Computed values

NH$_3$ on EtCp-precovered Ir(211) (1.6 EtCp/nm²), periodic surface cell of 1.82 square nanometres
functional: rev-vdW-DF2
shortest N-Ir distance (adsorbate N, surface Ir): 2.15 Å
longest intra-adsorbate N-H bond length: 1.03 Å